Calculated properties

reaction of adsorbed Si₃H₈ with adsorbed chlorine to form adsorbed SiH₃SiH₂SiH₂ and adsorbed HCl on Co/Si-terminated CoSi(100) carrying 8.5 preadsorbed Cl atoms per nm², 1.17 nm² cell by harmonic transition-state theory on r2SCAN+rVV10//rev-vdW-DF2 (remark: the same calculation in rev-vdW-DF2 missed its lab check on clean surfaces' barriers; the surface itself rearranges; it may split as it lands; the layer rearranges into a higher form than its reference, and a lower one may exist; the barrier may be too high, as the path starts above the reactants' lowest state; the slab's lower magnetic state isn't used) -> log10 of the forward rate constant in site⁻¹ s⁻¹ at 200 °C and unit coverages -9.9, log10 of the forward rate constant in site⁻¹ s⁻¹ at 300 °C and unit coverages -6.3, log10 of the forward rate constant in site⁻¹ s⁻¹ at 400 °C and unit coverages -3.7
reaction Hf(cyclo[C(CH2)CHCHCHCH])(CH3O)(MeCp)(CH3)* → Hf(CH3O)(MeCp)(CH3)* + cyclo[C(CH2)CHCHCHCH]* on Si-terminated HfSi(210) (axes b < c < a) by harmonic transition-state theory on r2SCAN+rVV10//rev-vdW-DF2 (remark: the same calculation in rev-vdW-DF2 missed its lab check on barriers; an adsorbate's ring lies on the surface, and has nearly left its metal) -> log10 of the forward rate constant in s⁻¹ at 200 °C 7.0, log10 of the forward rate constant in s⁻¹ at 300 °C 7.9, log10 of the forward rate constant in s⁻¹ at 400 °C 8.6
the reaction AlH(CH3)2* → AlH(CH3)* + CH3* on Al-terminated Al3Ta(110) precovered with 17.9 Ta per nm², 1.4 nm² cell by harmonic transition-state theory on optB88-vdW//rev-vdW-DF2 (remark: the same calculation in rev-vdW-DF2 missed its lab check on clean surfaces' barriers; it may split as it lands; the barrier may be too high, as the path starts above the reactants' lowest state; further bonds break past the saddle) -> log10 of the forward rate constant in s⁻¹ at 200 °C 10.0, log10 of the forward rate constant in s⁻¹ at 300 °C 10.6, log10 of the forward rate constant in s⁻¹ at 400 °C 11.0
reaction Al(CH3CH(CH2)CH3)I* → AlI* + CH3CH(CH2)CH3* on Al/Cu-terminated θ-CuAl2(101) by harmonic transition-state theory on RPBE//rev-vdW-DF2 -> log10 of the forward rate constant in s⁻¹ at 200 °C 2.2, log10 of the forward rate constant in s⁻¹ at 300 °C 4.0, log10 of the forward rate constant in s⁻¹ at 400 °C 5.3, log10 kb (s⁻¹ per site, unit coverages) at 300 °C 3.5
reaction Si₂Cl₆* → SiCl₂SiCl₃* + Cl* on Si-terminated NiSi₂(111) precovered with 7.8 Cl per nm², 1.15 nm² cell by harmonic transition-state theory on rev-vdW-DF2 (remark: this method missed its lab check on clean surfaces' barriers; the surface itself rearranges; the layer rearranges into a higher form than its reference, and a lower one may exist; the saddle is mainly another motion than the bond's breaking; may be too fast, as any rise to the separated fragments isn't counted) -> log10 of the forward rate constant in s⁻¹ at 200 °C -20.0, log10 of the forward rate constant in s⁻¹ at 300 °C -14.4, log10 of the forward rate constant in s⁻¹ at 400 °C -10.4, log10(sr) at 300 °C, with sr the reactive sticking coefficient without blocking by the layer -28.9
dissociation of adsorbed CH₃CH(CH₃)NH₂ into adsorbed CH₃CH(CH₃)NH and H on Ni/Si-terminated NiSi(010) (b < a < c setting) by harmonic transition-state theory on rev-vdW-DF2 (remark: this method missed its lab check on barriers) -> log10 of the forward rate constant in s⁻¹ at 200 °C 7.4, log10 of the forward rate constant in s⁻¹ at 300 °C 8.3, log10 of the forward rate constant in s⁻¹ at 400 °C 9.0, log10 kb (s⁻¹ per site, unit coverages) at 300 °C 4.9, reactive sticking coefficient at 300 °C (log10) 0.0
CH₃CH(CH₃)OH(ads) → CH₃C(CH₃)OH(ads) + H(ads) on Ru(0001) with 0.6 nm⁻² of preadsorbed para-cymene, 1.59 nm² cell, cymene: p-cymene by harmonic transition-state theory on rev-vdW-DF2 (remark: this method missed its lab check on clean surfaces' barriers; may be too fast, as any rise to the separated fragments isn't counted) -> log10 of the forward rate constant in s⁻¹ at 200 °C 4.8, log10 of the forward rate constant in s⁻¹ at 300 °C 6.1, log10 of the forward rate constant in s⁻¹ at 400 °C 7.0
Cl atom transfer from adsorbed AlH₂Cl to the Al-terminated Ni₂Al₃(101̄1) surface, leaving AlH₂* by harmonic transition-state theory on rev-vdW-DF2 (remark: this method missed its lab check on barriers) -> log10 of the forward rate constant in s⁻¹ at 200 °C 10.3, log10 of the forward rate constant in s⁻¹ at 300 °C 10.7, log10 of the forward rate constant in s⁻¹ at 400 °C 11.0, log10 kb (s⁻¹ per site, unit coverages) at 300 °C 9.6, reactive sticking coefficient at 300 °C (log10) 0.0